Calculated properties

formula & space group & functional & result \\
\hline
Ba$_2$Hf$_7$O$_{16}$ & R$\bar{3}$ & DFT-r2SCAN & static dielectric constant ε$_0$ 20 \\
Se$_2$Te & C2 & rev-vdW-DF2 & ΔH$_f$ 0.0 eV per atom \\
Ba$_3$GeO$_4$ & Pmn2$_1$ & DFT-HSE06 & calculated band-gap energy 3.5 eV \\
MgS$_3$Y$_2$ & P$\bar{3}$m1 & DFT-r2SCAN & bulk elastic modulus 88 GPa \\